Computed values

compound  space group  functional  result
ordered Rb0.5K0.5PbF3  Amm2, #38  r²SCAN  modulus of the potassium nuclear quadrupole coupling e²Qq/h 3.36 MHz; highest nuclear quadrupole resonance frequency of potassium 1.68 MHz; principal EFG component Vzz at the Pb site -16.4 ×10²¹ V/m²; ηQ(Pb) 0.01
VMn2As4  C2/m, #12  r²SCAN  modulus of the manganese nuclear quadrupole coupling e²Qq/h 22.4 MHz; highest nuclear quadrupole resonance frequency of manganese 6.62 MHz
Tl2PbHfCl8  P2/m, #10  r2SCAN+rVV10  modulus of the hafnium nuclear quadrupole coupling e²Qq/h 1051 MHz; highest nuclear quadrupole resonance frequency of hafnium 222 MHz
MgCrPd6  P4/mmm, #123  r²SCAN  modulus of the chromium nuclear quadrupole coupling e²Qq/h 2.21 MHz; highest nuclear quadrupole resonance frequency of chromium 1.11 MHz
MgTa2Pt9  P4/mmm, #123  r²SCAN  modulus of the tantalum nuclear quadrupole coupling e²Qq/h 55.7 MHz; highest nuclear quadrupole resonance frequency of tantalum 11.9 MHz
Ca2TaMoO6  P21/m  r2SCAN+U  modulus of the molybdenum nuclear quadrupole coupling e²Qq/h 5.34 MHz; highest nuclear quadrupole resonance frequency of molybdenum 1.60 MHz
C13H14BN3O  P1  r2SCAN+rVV10  modulus of the oxygen nuclear quadrupole coupling e²Qq/h 9.85 MHz; highest nuclear quadrupole resonance frequency of oxygen 2.72 MHz
Li2Mn(AsO4)(CO3)  P21/m, #11  r2SCAN+U  modulus of the manganese nuclear quadrupole coupling e²Qq/h 19.7 MHz; highest nuclear quadrupole resonance frequency of manganese 5.86 MHz; principal EFG component Vzz at the C site 3.12 ×10²¹ V/m²; ηQ(C) 0.43; principal EFG component Vzz at the As site 2.46 ×10²¹ V/m²; ηQ(As) 0.80
Sc2Ru5AlB2  P4/mbm, #127  r²SCAN  modulus of the aluminum nuclear quadrupole coupling e²Qq/h 2.84 MHz; highest nuclear quadrupole resonance frequency of aluminum 0.852 MHz; principal EFG component Vzz at the B site 0.19 ×10²¹ V/m²; ηQ(B) 0.54; modulus of the boron nuclear quadrupole coupling e²Qq/h 0.184 MHz; highest nuclear quadrupole resonance frequency of boron 0.096 MHz
chalcopyrite ZnGeSb2  -  r2SCAN+rVV10  modulus of the germanium nuclear quadrupole coupling e²Qq/h 1.95 MHz; highest nuclear quadrupole resonance frequency of germanium 0.324 MHz; principal EFG component Vzz at the Sb site -28.4 ×10²¹ V/m²; ηQ(Sb) 0.68; modulus of the antimony nuclear quadrupole coupling e²Qq/h 373 MHz; highest nuclear quadrupole resonance frequency of antimony 104 MHz
CaMgSn  Pnma, #62  r²SCAN  modulus of the magnesium nuclear quadrupole coupling e²Qq/h 2.13 MHz; highest nuclear quadrupole resonance frequency of magnesium 0.604 MHz; principal EFG component Vzz at the Sn site 7.63 ×10²¹ V/m²; ηQ(Sn) 0.23
La2Co2Sn  C2/c, #15  r²SCAN  modulus of the cobalt nuclear quadrupole coupling e²Qq/h 14.5 MHz; highest nuclear quadrupole resonance frequency of cobalt 2.94 MHz; principal EFG component Vzz at the Sn site 2.23 ×10²¹ V/m²; ηQ(Sn) 0.49
NbNiSe2  P21/c, #14  r2SCAN+rVV10  modulus of the niobium nuclear quadrupole coupling e²Qq/h 62.7 MHz; highest nuclear quadrupole resonance frequency of niobium 10.3 MHz
Ba2LaFe2O7  I4/mmm, #139  r2SCAN+U  modulus of the lanthanum nuclear quadrupole coupling e²Qq/h 0.424 MHz; highest nuclear quadrupole resonance frequency of lanthanum 0.091 MHz; principal EFG component Vzz at the Fe site -2.80 ×10²¹ V/m²; ηQ(Fe) 0.00
Sr6AsN2I3  C2/m, #12  r2SCAN+rVV10  modulus of the nitrogen nuclear quadrupole coupling e²Qq/h 0.488 MHz; highest nuclear quadrupole resonance frequency of nitrogen 0.376 MHz
NbH10C4OS2Cl3  P1  r2SCAN+rVV10  modulus of the oxygen nuclear quadrupole coupling e²Qq/h 3.18 MHz; highest nuclear quadrupole resonance frequency of oxygen 0.938 MHz
Zr2Pd2GaSb  I-42d, #122  r²SCAN  modulus of the gallium nuclear quadrupole coupling e²Qq/h 4.01 MHz; highest nuclear quadrupole resonance frequency of gallium 2.01 MHz; principal EFG component Vzz at the Sb site 2.05 ×10²¹ V/m²; ηQ(Sb) 0.00; modulus of the antimony nuclear quadrupole coupling e²Qq/h 27.0 MHz; highest nuclear quadrupole resonance frequency of antimony 8.09 MHz
ordered TiSb0.25As0.5P0.25  P-3m1, #164  r²SCAN  modulus of the arsenic nuclear quadrupole coupling e²Qq/h 9.42 MHz; highest nuclear quadrupole resonance frequency of arsenic 4.71 MHz; principal EFG component Vzz at the P site 0.91 ×10²¹ V/m²; ηQ(P) 0.00
BiCuNiO4  Imma, #74  r2SCAN+U  modulus of the copper nuclear quadrupole coupling e²Qq/h 6.26 MHz; highest nuclear quadrupole resonance frequency of copper 3.41 MHz; principal EFG component Vzz at the Ni site 2.42 ×10²¹ V/m²; ηQ(Ni) 0.13; modulus of the nickel nuclear quadrupole coupling e²Qq/h 9.46 MHz; highest nuclear quadrupole resonance frequency of nickel 4.74 MHz
CuZnP4O12  C2/c, #15  r2SCAN+U  modulus of the zinc nuclear quadrupole coupling e²Qq/h 20.5 MHz; highest nuclear quadrupole resonance frequency of zinc 6.12 MHz
VMo2S4  C2/m  r²SCAN  modulus of the molybdenum nuclear quadrupole coupling e²Qq/h 1.95 MHz; highest nuclear quadrupole resonance frequency of molybdenum 0.579 MHz
SrCa2AgN  P4/mmm, #123  r2SCAN+rVV10  modulus of the calcium nuclear quadrupole coupling e²Qq/h 10.6 MHz; highest nuclear quadrupole resonance frequency of calcium 2.26 MHz; principal EFG component Vzz at the Ag site -5.02 ×10²¹ V/m²; ηQ(Ag) 0.00; principal EFG component Vzz at the N site 0.27 ×10²¹ V/m²; ηQ(N) 0.00
C10H10Cl4MnN2  C2/c, #15  r2SCAN+rVV10  modulus of the manganese nuclear quadrupole coupling e²Qq/h 13.4 MHz; highest nuclear quadrupole resonance frequency of manganese 3.92 MHz
NbIrGa  P-62m, #189  r²SCAN  modulus of the gallium nuclear quadrupole coupling e²Qq/h 27.9 MHz; highest nuclear quadrupole resonance frequency of gallium 14.1 MHz